{"formula": "CoAu3", "sg": "R-3m, #166", "xc": "PET-OMat-S (machine-learned potential)", "elastic stiffness coefficient c44 [GPa]": 15.25, "isotropic Poisson ratio (VRH)": 0.437, "vL (polycrystal) [km/s]": 3.095, "transverse acoustic velocity vT in polycrystalline form [km/s]": 1.034, "θD from elastic constants [K]": 137.7}
{"formula": "CaMgSe2", "sg": "P4/mmm, #123", "case": "biaxially strained by -0.5% in the (100) plane", "xc": "optB88-vdW", "E_strain [meV atom⁻¹]": 0.435, "average in-plane stress (tensile positive) [GPa]": -0.592}
{"formula": "SrPdBi2O6", "sg": "R3", "xc": "PBEsol+DMFT", "largest local d moment surviving at long times in the paramagnet [μ_B]": 0.000, "max. instantaneous d moment [μ_B]": 1.107}
{"formula": "InGa2Al2As5", "sg": "I-4m2, #119", "case": "-1.5% strain applied along the [110] axis", "xc": "HSE06", "average lateral strain [%]": 0.488}
{"formula": "Ti4Co7Ni", "sg": "P2/m, #10", "case": "at p = 10 GPa", "xc": "r2SCAN", "lowest optical phonon frequency at Γ (imaginary shown as negative) [cm⁻¹]": -41.40}
{"formula": "AgCuSn", "sg": "Pmc21, #26", "xc": "PBEsol", "formation enthalpy [eV atom⁻¹]": 0.12}
{"formula": "MgTiAuCu", "sg": "F-43m, #216", "case": "using the MgTiAuAg cell parameters", "xc": "r2SCAN", "electronic DOS in a window of about ±0.2 eV centered on the Fermi energy [states/eV per atom]": 0.600, "Fermi velocity averaged over the Fermi surface [10⁵ m/s]": 3.806, "Drude plasma energy ħω_p averaged over directions [eV]": 3.693, "⟨ρλ⟩ (orientational average) [10⁻¹⁶ Ω m²]": 15.22}
{"formula": "HfZr4S3Se7", "sg": "P3m1, #156", "xc": "r2SCAN+D3(BJ)", "remark": "without LO-TO splitting", "highest Γ-point phonon frequency [cm⁻¹]": 325}